First-principles data

| crystal | symmetry | functional | remark | energy of mixing from Pd2B and Ni2B in the Pnnm structure [meV/atom] |
|---|---|---|---|---|
| monoclinic Ni$_3$PdB$_2$ | Pm, no. 6 | r²SCAN | doubtful: the cell and its end members may not have kept one structure | 67.07 |